DFT results

[r2SCAN] BeCd3Te4 (beryllium cadmium telluride) (I-42m), (100) slab, t_film = 15.7 Å: CBM depth below vacuum = 4.63 eV
[PBEsol] (0001) trimagnesium dibismuthide surface (R-3c), t_film = 8.6 Å: CBM depth below vacuum = 3.58 eV
[r2SCAN] GaB2As2Sb (Imm2), (100) surface, 3.5 Å film: CBM depth below vacuum = 3.73 eV
[r2SCAN] (11-20) Ba2H3I surface (P-3m1), t_film = 11.1 Å: CBM depth below vacuum = 0.93 eV